According to r²SCAN, Tl$_{2}$AgScF$_{6}$ (space group #225) has an energy above the hull (EAH) of 7 meV/atom, a cohesive energy E$_{c}$ of 4.36 eV/atom, a crystallographic density D$_{x}$ of 6.58 g/cm^3 and a formation enthalpy with spin-orbit coupling of -2.680 eV/atom. According to r²SCAN+rVV10, C$_{5}$H$_{4}$Br$_{2}$CuN (space group #14) has an energy above the hull (EAH) of 288 meV/atom, a cohesive energy E$_{c}$ of 4.64 eV/atom and a crystallographic density D$_{x}$ of 2.93 g/cm^3. According to r²SCAN+rVV10, Cs$_{4}$I$_{3}$Br (space group #65) has an energy above the hull (EAH) of 47 meV/atom, a cohesive energy E$_{c}$ of 2.94 eV/atom, a crystallographic density D$_{x}$ of 3.81 g/cm^3 and a formation enthalpy with spin-orbit coupling of -1.809 eV/atom. According to r²SCAN, Ra$_{3}$Ir(CN)$_{3}$ (space group #176) has an energy above the hull (EAH) of 0.0 meV/atom, a cohesive energy E$_{c}$ of 5.55 eV/atom, a crystallographic density D$_{x}$ of 6.80 g/cm^3 and a formation enthalpy with spin-orbit coupling of -0.676 eV/atom.